Calculated properties

Crystal  Space group  System  Theory  Mean lattice thermal conductivity at 300 K by the Boltzmann equation in r2SCAN [W/(m K)]  Lattice thermal conductivity in its worst direction at 300 K by the Boltzmann equation in r2SCAN [W/(m K)]  Ratio of the best direction's lattice thermal conductivity to the worst's at 300 K by the Boltzmann equation in r2SCAN  Mean width of the phonons, as a share of their frequency, at 300 K by the Boltzmann equation in r2SCAN [%]  Share of the lattice thermal conductivity that is tunnelling between modes at 300 K by the Boltzmann equation in r2SCAN [%]
HoScO2Br2  Pmmn  temperature: 300  Boltzmann equation in r2SCAN+rVV10  6.10  0.37  24.41  2.1  3